Task: estimate the SevenNet-0 (machine-learned potential) result for the LiYGa4(11-20) surface (space group P-6m2) (6.5 Å film).
Answer: surface formation energy 0.80 J/m²

Q: What does PET-OMat-S (machine-learned potential) give for the HfTiNbN3(010) surface (space group Imm2) (8.7 Å film)?
A: The surface formation energy is 1.14 J/m².

Q: What does LDA (VWN) give for the SiAl2(10-10) surface (space group P-3m1) (22.2 Å film) (remark: doubtful: it includes the strain energy of another functional's geometry)?
A: The surface formation energy is 1.00 J/m².

Task: estimate the PET-MAD-S 1.6 (machine-learned potential) result for the (010) surface of Pt2GeSi (space group P21/m) (7.4 Å film).
Answer: surface formation energy 1.41 J/m²

Q: What does PW91 give for the PdNiGe2(010) surface (space group P2_1/m) (7.1 Å film) (remark: doubtful: it includes the strain energy of another functional's geometry)?
A: The surface formation energy is 1.20 J/m².

Task: estimate the revPBE result for the (0001) surface of hcp Rh (space group P63/mmc) (8.8 Å film).
Answer: surface formation energy 1.97 J/m²

Q: What does PBE+D4 give for the beta-Ag2Te(001) surface (15.2 Å film) (remark: doubtful: it includes the strain energy of another functional's geometry)?
A: The surface formation energy is 0.77 J/m².

Q: What does BLYP give for the L10 FePd(110) surface (9.4 Å film) (remark: doubtful: it includes the strain energy of another functional's geometry)?
A: The surface formation energy is 1.34 J/m².

Q: What does DFT-PBE give for the MoCoSi(100) surface (space group Pnma) (12.1 Å film)?
A: The surface formation energy is 3.07 J/m².

Task: estimate the DFT (LDA) result for the (100) surface of TaNbSe8 (space group P422) (12.0 Å film) (remark: doubtful: it includes the strain energy of another functional's geometry).
Answer: surface formation energy 0.25 J/m²

Task: estimate the DFT-PBEsol result for the Hf2CSi(100) surface (space group Imm2) (7.7 Å film).
Answer: surface formation energy 2.02 J/m²

Task: estimate the PET-OMAD-S (machine-learned potential) result for the ordered Hf0.5Ti1.5N(010) surface (space group Amm2) (7.0 Å film).
Answer: surface formation energy 2.09 J/m²

Q: What does DFT (r2SCAN) give for the ilmenite-type MgSnO3(0001) surface (18.6 Å film) (remark: doubtful: it includes the strain energy of another functional's geometry)?
A: The surface formation energy is 1.11 J/m².

Task: estimate the MACE-MPA-0 (machine-learned potential) result for the ilmenite-type CaSnO3(0001) surface (10.2 Å film).
Answer: surface formation energy 0.87 J/m²

Task: estimate the DFT-PBEsol result for the ordered MoGe0.5Si1.5(010) surface (space group Amm2) (9.1 Å film).
Answer: surface formation energy 2.27 J/m²

Task: estimate the DFT (LDA) result for the Tl2VCS(11-20) surface (space group P-6m2) (5.1 Å film).
Answer: surface formation energy 0.77 J/m²

Task: estimate the DFT-PBE result for the Li2IrGa(110) surface (space group F-43m) (6.3 Å film) (remark: doubtful: it includes the strain energy of another functional's geometry).
Answer: surface formation energy 1.06 J/m²

Q: What does WC give for the half-Heusler TiPtGe(110) surface (10.4 Å film) (remark: doubtful: it includes the strain energy of another functional's geometry)?
A: The surface formation energy is 2.15 J/m².

Q: What does MS2 give for the (11-20) surface of GaAl2P3 (space group P3m1) (3.9 Å film) (remark: doubtful: it includes the strain energy of another functional's geometry)?
A: The surface formation energy is 0.80 J/m².

Q: What does DFT (LDA) give for the ordered SnSe0.5Te0.5(11-20) surface (space group R-3m) (8.7 Å film) (remark: doubtful: it includes the strain energy of another functional's geometry)?
A: The surface formation energy is 0.37 J/m².

Task: estimate the vdW-DF-cx result for the ordered Mg0.25Cd0.25Zn0.5S(11-20) surface (space group R3m) (9.8 Å film) (remark: doubtful: it includes the strain energy of another functional's geometry).
Answer: surface formation energy 0.65 J/m²

Task: estimate the DFT (r2SCAN) result for the (0001) surface of LiHg3 (space group P63/mmc) (9.6 Å film).
Answer: surface formation energy 0.46 J/m²

Task: estimate the PBE+D3(BJ) result for the (11-20) surface of AgAl (space group P-6m2) (5.9 Å film) (remark: doubtful: it includes the strain energy of another functional's geometry).
Answer: surface formation energy 1.26 J/m²

Q: What does DFT (r2SCAN) give for the Ta2Si(101) surface (space group I4/mcm) (7.9 Å film) (remark: doubtful: it includes the strain energy of another functional's geometry)?
A: The surface formation energy is 2.73 J/m².